Q: What does r²SCAN+U give for PaCo₂O₆ (space group No. 162)?
A: The E_f is -2.11 eV atom⁻¹.